First-principles data

Si–C bond cleavage in the low-k organosilicate cluster model Si(OH)₂F–CH₃ by F⁻ with NH₄⁺ in aqueous solution, with 3 extra water molecules treated explicitly, 1 mol L⁻¹ preassembled etchant, via an associative pathway; PBE0-D3(BJ)/SMD//B3LYP-D4 (remark: this method missed its lab check); Gibbs energy barrier at 25 °C (largest rise from the reactants or any minimum reached first): 164.6 kJ/mol; log10 of the Eyring rate per bond in s⁻¹ (25 °C, 1 mol/L of preassociated etchant): -16.1
wet-etch step in which aqueous HF₂⁻ breaks the Si-H bond of the silicon model cluster Si(SiH₃)₃-H, 6 additional explicit water molecules, 1 M etchant, direct pathway without an adduct, not the lowest path found; ωB97M-V/C-PCM//B3LYP-D4 (remark: this method missed its lab check); Gibbs energy barrier at 25 °C (largest rise from the reactants or any minimum reached first): 118.8 kJ/mol
Ge–Ge bond cleavage in GeH(OH)₂-GeH₃ (Ge cluster model) by H2O, assisted by H₃PO₄, in aqueous solution, reactants plus 3 explicit H2O, etchant conc. 1 M, direct non-adduct route; r²SCAN-D4/SMD//B3LYP-D4 (remark: this method missed its lab check; ωB97M-V's barriers for Ge and SiGe are far above those from measured etch rates); Gibbs energy barrier at 25 °C (largest rise from the reactants or any minimum reached first): 141.3 kJ/mol; log10 of the Eyring rate per bond in s⁻¹ (25 °C, 1 mol/L of etchant): -12.0
the aqueous oxidation of the Ge-H bond of GeH(GeH3)2-H (a cluster model of germanium) by Cl2, 3 further explicit waters, etchant at 1 mol/L, one-step oxidation; ωB97M-V/SMD//B3LYP-D4 (remark: this method missed its lab check; rough, as its top isn't a saddle; ωB97M-V's barriers for Ge and SiGe are far above those from measured etch rates); Gibbs energy barrier at 25 °C (largest rise from the reactants or any minimum reached first): 23.7 kJ/mol; log10 of the Eyring rate per bond in s⁻¹ (25 °C, 1 mol/L of etchant): 8.6; log10 of the second-order Eyring rate constant per bond in L mol⁻¹ s⁻¹ (25 °C, dilute limit): 8.6
aqueous-phase reaction Si(CF₃)(OH)₂-OSiH₃ + F⁻ breaking the Si-O bond (cluster model of a low-k film or silane monolayer), associative pathway, 3 additional explicit waters, etchant concentration 1 mol/L; ωB97M-V/C-PCM//B3LYP-D4 (remark: this method missed its lab check); Gibbs energy barrier at 25 °C (largest rise from the reactants or any minimum reached first): 72.1 kJ/mol; log10 of the Eyring rate per bond in s⁻¹ (25 °C, 1 mol/L of etchant): 0.2
cleavage of the Sc–O bond by aqueous OH⁻ in the Sc(OH)F(H₂O)-OSc(OH)₂(H₂O) cluster model of Sc₂O₃, microsolvated by 3 additional H2O, c(etchant) = 1 mol/L, bond hydrolysis; PBE0-D3(BJ)/SMD//B3LYP-D4 (remark: this method missed its lab check; the metal has fewer neighbors than in many solids, so may react far more easily than its film; the metal may hold too few waters; ωB97M-V's barriers on metals are below measured ones; forms with a further bridge, which can be much lower, were left out); Gibbs energy barrier at 25 °C (largest rise from the reactants or any minimum reached first): 35.1 kJ/mol; log10 of the Eyring rate per bond in s⁻¹ (25 °C, 1 mol/L of etchant): 6.6
water-induced splitting of the Si–N linkage of Si(OH)₃-NHSiH₃ (a molecular model of silicon nitride) in aqueous media, no further explicit waters, etchant at 1 mol/L, an alternative to the lowest path found, associative path; r²SCAN-D4/SMD//B3LYP-D4 (remark: this method missed its lab check; ωB97M-V's Si-N barriers are far below those from measured etch rates); Gibbs energy barrier at 25 °C (largest rise from the reactants or any minimum reached first): 117.4 kJ/mol
HF-mediated Sn–O bond scission in the SnO₂ model cluster Sn(OH)F₂-OSn(OH)₃ in water, microsolvated by 3 extra waters, 1 mol/L etchant, metal binds the entering ligand first; r²SCAN-D4/SMD//B3LYP-D4 (remark: this method missed its lab check; the metal has fewer neighbors than in many solids, so may react far more easily than its film; the metal may hold too few waters; ωB97M-V's barriers on metals are below measured ones; forms with a further bridge, which can be much lower, were left out); Gibbs energy barrier at 25 °C (largest rise from the reactants or any minimum reached first): 65.4 kJ/mol; log10 of the Eyring rate per bond in s⁻¹ (25 °C, 1 mol/L of etchant): 1.3
neutral Si–O bond hydrolysis in Si(OSiH₃)F₂–OSiH₃ (SiO₂ cluster model) in water, associative reaction in pure water with 2 more waters included explicitly; ωB97M-V/C-PCM//B3LYP-D4 (remark: this method missed its lab check); Gibbs energy barrier at 25 °C (largest rise from the reactants or any minimum reached first): 63.9 kJ/mol; log10 of the Eyring rate per bond in s⁻¹ (25 °C, in pure water): 1.6
aqueous cleavage of the Si-O bond of Si-OH at a corner of the cube Si8O12, whose other corners bear H (a cluster model of SiO2) by HF2⁻, associative pathway, 3 additional explicit waters, etchant concentration 1 mol/L; ωB97M-V/C-PCM//B3LYP-D4 (remark: this method missed its lab check); Gibbs energy barrier at 25 °C (largest rise from the reactants or any minimum reached first): 66.3 kJ/mol; log10 of the Eyring rate per bond in s⁻¹ (25 °C, 1 mol/L of etchant): 1.2
cleavage of the Zr–O bond by aqueous HF₂⁻ in the Zr(OH)F₂-OZr(OH)₃ cluster model of ZrO₂, 3 addl. explicit H2O, 1 M etchant, alt. path (not lowest found), ligand association at the metal first; ωB97M-V/C-PCM//B3LYP-D4 (remark: this method missed its lab check; the metal has fewer neighbors than in many solids, so may react far more easily than its film; the metal may hold too few waters; ωB97M-V's barriers on metals are below measured ones; forms with a further bridge, which can be much lower, were left out); Gibbs energy barrier at 25 °C (largest rise from the reactants or any minimum reached first): 43.1 kJ/mol
NH₄⁺-assisted Ge–Si cleavage by aqueous HF₂⁻ in the Ge(OH)₃-SiH₃ model of SiGe, microsolvated with 3 more H2O, 1 mol/L etchant, pre-formed etchant complex, another alternative beyond the first, associative; r²SCAN-D4/SMD//B3LYP-D4 (remark: this method missed its lab check; a structure keeps a stray imaginary mode; ωB97M-V's barriers for Ge and SiGe are far above those from measured etch rates); Gibbs energy barrier at 25 °C (largest rise from the reactants or any minimum reached first): 154.0 kJ/mol
Si(NH₂)₂(OH)-NHSiH₃ + H₃PO₄ reaction in water (Si–N bond breaking, silicon nitride cluster model), second alternative to the lowest reaction path found, via an associative mechanism, 2 extra explicit waters, c(etchant) = 1 mol/L; ωB97M-V/C-PCM//B3LYP-D4 (remark: this method missed its lab check; rough, as a constrained structure stands in for a saddle; ωB97M-V's Si-N barriers are far below those from measured etch rates); Gibbs energy barrier at 25 °C (largest rise from the reactants or any minimum reached first): 54.7 kJ/mol
the aqueous oxidation of the In-P bond of In(OH)2(H2O)-PH2 (a cluster model of InP) by H2O2, 1 further explicit water, etchant at 1 mol/L, an alternative to the lowest path found, multistep oxidation; r²SCAN-D4/SMD//B3LYP-D4 (remark: this method missed its lab check; the metal has fewer neighbors than in many solids, so may react far more easily than its film; the metal may hold too few waters; ωB97M-V's barriers on metals are below measured ones); Gibbs energy barrier at 25 °C (largest rise from the reactants or any minimum reached first): 87.8 kJ/mol
cleavage of the Cd–Te bond by aqueous OH⁻ in the Cd(OH)(H₂O)₂-TeH cluster model of CdTe, microsolvated by 3 additional H2O, c(etchant) = 1 mol/L, bond hydrolysis; ωB97M-V/C-PCM//B3LYP-D4 (remark: this method missed its lab check; the metal has fewer neighbors than in many solids, so may react far more easily than its film; the metal may hold too few waters; ωB97M-V's barriers on metals are below measured ones); Gibbs energy barrier at 25 °C (largest rise from the reactants or any minimum reached first): 68.7 kJ/mol; log10 of the Eyring rate per bond in s⁻¹ (25 °C, 1 mol/L of etchant): 0.8
aqueous oxidation of the Si-H bond of Si(SiH3)(CH3)(OH)-H (a cluster model of silicon with carbon) by peracetic acid, +3 explicit H2O, 1 M etchant, 1-step oxidation, alternative to the lowest route found; r²SCAN-D4/SMD//B3LYP-D4 (remark: this method missed its lab check); Gibbs energy barrier at 25 °C (largest rise from the reactants or any minimum reached first): 75.4 kJ/mol
Si-O bond-breaking reaction between the SiON model cluster Si(OH)₃-OSi(NH₂)₃ and water in aqueous solution, associative reaction in pure water with 3 more waters included explicitly; ωB97M-V/C-PCM//B3LYP-D4 (remark: this method missed its lab check); Gibbs energy barrier at 25 °C (largest rise from the reactants or any minimum reached first): 83.5 kJ/mol; log10 of the Eyring rate per bond in s⁻¹ (25 °C, in pure water): -1.8
hydrolysis of the Si–O bond of SiH₃-OH in aqueous solution, associative reaction in pure water with 3 more waters included explicitly; ωB97M-V/C-PCM//B3LYP-D4 (remark: this method missed its lab check); Gibbs energy barrier at 25 °C (largest rise from the reactants or any minimum reached first): 101.2 kJ/mol; log10 of the Eyring rate per bond in s⁻¹ (25 °C, in pure water): -4.9
cleavage of the Si–O bond by aqueous OH⁻ in the SiF₃-OSi(OH)₃ cluster model of SiO₂, associative pathway, 6 additional explicit waters, etchant concentration 1 mol/L; PBE0-D3(BJ)/SMD//B3LYP-D4 (remark: this method missed its lab check); Gibbs energy barrier at 25 °C (largest rise from the reactants or any minimum reached first): 58.6 kJ/mol; log10 of the Eyring rate per bond in s⁻¹ (25 °C, 1 mol/L of etchant): 2.5
aqueous Si–C bond cleavage in the low-k SiCOH model cluster Si(OSiH₃)₂(OH)–CH₃ by H2O with the assistance of ethylenediamine, associative pathway, 3 additional explicit waters, etchant concentration 1 mol/L; ωB97M-V/SMD//B3LYP-D4 (remark: this method missed its lab check); Gibbs energy barrier at 25 °C (largest rise from the reactants or any minimum reached first): 153.0 kJ/mol; log10 of the Eyring rate per bond in s⁻¹ (25 °C, 1 mol/L of etchant): -14.0; log10 of the second-order Eyring rate constant per bond in L mol⁻¹ s⁻¹ (25 °C, dilute limit): -14.0
aqueous-phase scission of the yttrium–oxygen bond in Y(OH)₂(H₂O)-OY(OH)₂(H₂O) (a molecular model for Y₂O₃) by the F⁻ ion, microsolvated by 3 extra waters, 1 mol/L etchant, metal binds the entering ligand first; PBE0-D3(BJ)/SMD//B3LYP-D4 (remark: this method missed its lab check; rough, as its top isn't a saddle; the metal has fewer neighbors than in many solids, so may react far more easily than its film; the metal may hold too few waters; ωB97M-V's barriers on metals are below measured ones; forms with a further bridge, which can be much lower, were left out); Gibbs energy barrier at 25 °C (largest rise from the reactants or any minimum reached first): 28.9 kJ/mol; log10 of the Eyring rate per bond in s⁻¹ (25 °C, 1 mol/L of etchant): 7.7
cleavage of the Si–O bond of Si(OH)₃-OH by F⁻ in water, associative pathway, 6 additional explicit waters, etchant concentration 1 mol/L; ωB97M-V/SMD//B3LYP-D4 (remark: this method missed its lab check); Gibbs energy barrier at 25 °C (largest rise from the reactants or any minimum reached first): 65.5 kJ/mol; log10 of the Eyring rate per bond in s⁻¹ (25 °C, 1 mol/L of etchant): 1.3; log10 of the second-order Eyring rate constant per bond in L mol⁻¹ s⁻¹ (25 °C, dilute limit): 1.3
neutral Si–O bond hydrolysis in Si(OH)F₂–OSiH₃ (SiO₂ cluster model) in water, microsolvated with 1 extra H2O, in neat H2O, associative (via adduct); r²SCAN-D4/SMD//B3LYP-D4 (remark: this method missed its lab check); Gibbs energy barrier at 25 °C (largest rise from the reactants or any minimum reached first): 57.5 kJ/mol; log10 of the Eyring rate per bond in s⁻¹ (25 °C, in pure water): 2.7
the aqueous cleavage of the Ge-Ge bond of Ge(OH)3-GeH3 (a cluster model of germanium) by HF with H3O⁺, 3 further explicit waters, etchant at 1 mol/L, its parts already together, an alternative to the lowest path found, associative path; LC-ωPBE-D3(BJ)/SMD//B3LYP-D4 (remark: this method missed its lab check; ωB97M-V's barriers for Ge and SiGe are far above those from measured etch rates); Gibbs energy barrier at 25 °C (largest rise from the reactants or any minimum reached first): 200.9 kJ/mol